Calculations on La$_3$In$_2$ (#71) with PBEsol yield a ΔH$_f$ of -0.44 eV/atom. Calculations on FeCo$_4$Pd$_3$ (#6) with r2SCAN yield a volume per atom of 12.8 Å³/atom. With HSE06, we obtain for PtCuAl6 (Pmmm) a ΔH$_f$ of -0.33 eV/atom. With SCAN, we obtain for a (11$\bar{2}$0)-oriented surface of Pb$_2$SnSeTe$_2$ (#156) (6.7 Å thick film) (remark: doubtful: it includes the strain energy of another functional's geometry) an E$_{surf}$ of 0.39 J/m2. With PBEsol, we obtain for Au$_8$Cu$_7$Mo (#65) (long dopant–dopant distance) a DOS near E$_F$ (about ±0.4 eV) of 0.430 states/eV per atom. With r2SCAN, we obtain for a (110)-oriented surface of ScZrRuAg (#99) (4.5 Å thick film) a mean NN distance of 2.655 angstrom, a distance between the top and bottom atomic planes of the slab of 2.333 angstrom and a shortest interatomic distance of 2.548 angstrom. With HSE06, we obtain for the (010) surface of CsKC2 (Pnma) (14.6 Å film) an E$_{surf}$ of 0.25 J/m2. With r2SCAN, we obtain for a (11$\bar{2}$0)-oriented surface of Ti$_4$SnC$_2$Se (#187) (4.8 Å thick film) an E$_{surf}$ of 2.00 J/m2. Calculations on a neutral In interstitial in ordered InAs$_{0.8}$Sb$_{0.2}$ (#8) (cell size N$_{atoms}$ = 30) with r2SCAN yield a theoretical energy separation between the highest filled and lowest empty states of 0.000 eV. With PBEsol, we obtain for a (100)-oriented surface of Cd$_4$FeOSe$_4$ (#82) (9.1 Å thick film) a magnetization M of 0.40 μB per atom. With PBEsol, we obtain for a neutral Zn-on-Al antisite in Zn$_4$Al$_3$ (#176) (cell size N$_{atoms}$ = 28) a DOS near E$_F$ (about ±0.4 eV) of 0.347 states/eV per atom. Calculations on a (001)-oriented surface of cobalt phosphosulfide (#14) (13.3 Å thick film) with HSE06 yield a theoretical VBM–CBM gap of 1.04 eV. Experimentally, bulk CoPS (pyrite-type derivative, tetragonal) has a band gap of 0.4 eV (298 K). With PET-MAD-S 1.6 (machine-learned potential), we obtain for a neutral Si monovacancy (site 4 of 5) in Sn$_3$Ge$_4$Si$_5$ (#6) (pure-element reservoirs, 24-atom supercell) an energy of formation of 1.92 eV. With PBEsol, we obtain for a neutral Zr monovacancy (next to 1 La and 11 Zr) in LaZr$_8$ (#139) (27-atom cell, Zr-rich growth conditions) an energy of formation of 1.42 eV. Calculations on Bi2InSbSTe5 (Pm) with r2SCAN+D3(BJ) yield a ΔH$_f$ of -0.28 eV/atom. With PBEsol, we obtain for La substituting for Sr in SrTiO3 (R-3c) (1 in 8) a unit-cell edge length a of 5.510 angstrom, a unit cell dimension c of 13.44 angstrom, a ⟨d⟩ from the doped site to its 12 NNs of 2.711 angstrom and a relative variation of the volume per atom of 0.153 %. Calculations on Ti$_6$C$_3$SO (#5) with r2SCAN yield a D$_{calc}$ of 4.684 g/cc, a mean NN distance of 2.124 angstrom, a unit-cell edge length a of 5.388 angstrom, a b of 9.328 angstrom, a unit cell dimension c of 5.536 angstrom and a ∠(a, c) of the conventional cell of 108.9 degrees. With optB88-vdW, we obtain for Pt$_5$InBi (#123) a DOS near E$_F$ (about ±0.4 eV) of 0.404 states/eV per atom. With r2SCAN, we obtain for In$_4$AlP$_4$Sb (#8) a shortest interatomic distance of 2.361 angstrom. Calculations on the (10-10) surface of Cd3SSe2 (P63mc) (7.3 Å film) with PBEsol yield an E$_{surf}$ of 0.31 J/m2. Calculations on a neutral Lu monovacancy in LuCrO$_4$ (#141) (pure-element reservoirs, 36-atom supercell) with HSE06 (remark: doubtful: it includes the strain energy of another functional's geometry) yield an energy of formation of 10.37 eV. Calculations on CsRb$_2$CrF$_6$ (#225) with HSE06 yield a magnetization M of 0.30 μB per atom. Calculations on NbIr$_8$ (#139) with PET-OMAD-S (machine-learned potential) yield a ΔH$_f$ of -0.22 eV/atom. Calculations on a (11$\bar{2}$0)-oriented surface of Ca$_4$N$_2$ClI (#166) (9.2 Å thick film) with SOGGA yield an electron affinity χ of 2.16 eV.